Computed values

pyrite-type ZnSe2 (space group Pa-3), (110) surface, 6.6 Å film
functional: DFT (PBEsol)
E_vac − E_VBM: 5.06 eV

(100) monoclinic Zr2O2STe surface (space group P21, no. 4), 17.4-Å-thick slab
functional: DFT (PBE)
E_vac − E_VBM: 5.23 eV

Zn2PBr (space group P3m1), sheet, 4 layers
functional: r²SCAN+D3(BJ)
remark: doubtful
E_vac − E_VBM: 3.85 eV

(10-10) trigonal In3Al3P3Sb2As surface (space group P31m, no. 157), 18.9-Å-thick slab
functional: DFT (PBE)
E_vac − E_VBM: 4.43 eV